First-principles data

formula & symmetry & case & method & result \\
\hline
CsKCl2 & R-3m & +1% biaxial strain in the (0001) plane, other dimensions held & SevenNet-0+D3(BJ) (machine-learned potential) & strain energy 0.703 meV/atom; half-trace of the in-plane stress tensor (compression negative) 0.299 GPa \\
trigonal Sn$_7$Ge$_3$C$_2$ & P3m1 & - & GGA-PBE & density of states within about 0.4 eV of the Fermi energy 0.285 states/eV per atom \\
monoclinic Sc$_7$InN$_8$ & C2/m & +1% biaxial strain in the (010) plane & HSE & computed energy band gap 1.5 eV \\
beta-quartz SiO$_2$ & - & -2.4% biaxial strain in the (0001) plane & Tersoff (force field) & strain energy 5.298 meV/atom; half-trace of the in-plane stress tensor (compression negative) -2.452 GPa \\